r2SCAN predicts that Pb3TiZr2O9 in Cmmm (at 12 GPa) has a longest center-to-vertex distance in the O coordination polyhedron of 2.120 Å and a relative volume variation of -6.167 %.
r2SCAN predicts that cotunnite HfO<sub>2</sub> (-2.25% biaxial strain in the (100) plane) has a longest center-to-vertex distance in the O coordination polyhedron of 2.295 Å and a (100) out-of-plane strain of 1.760 %.
PBE predicts that YNbO4 in P2/c (-0.75% biaxial strain in the (010) plane) has a longest center-to-vertex distance in the O coordination polyhedron of 1.976 Å and a (010) out-of-plane strain of 0.769 %.
PBEsol predicts that ScAlO<sub>3</sub> perovskite in #62 (+0.75% biaxial strain in the (010) plane) has a longest center-to-vertex distance in the O coordination polyhedron of 2.327 Å and a (010) out-of-plane strain of -0.690 %.
r2SCAN gives Sc4O3S3 in P2/m (at 12 GPa) a longest center-to-vertex distance in the O coordination polyhedron of 2.256 Å and a relative volume variation of -9.604 %.
PBE predicts that NbOS in Cmmm (at 6 GPa) has a longest center-to-vertex distance in the O coordination polyhedron of 2.077 Å and a relative volume variation of -3.477 %.
PBEsol predicts that orthorhombic TiSi<sub>2</sub>O<sub>6</sub> in #21 (-0.75% biaxial strain in the (100) plane) has a longest center-to-vertex distance in the O coordination polyhedron of 1.799 Å and a (100) out-of-plane strain of 0.778 %.
PBEsol gives monoclinic SnSi<sub>2</sub>O<sub>6</sub> in #5 (-0.75% biaxial strain in the (001) plane) a longest center-to-vertex distance in the O coordination polyhedron of 1.648 Å and a (001) out-of-plane strain of 0.315 %.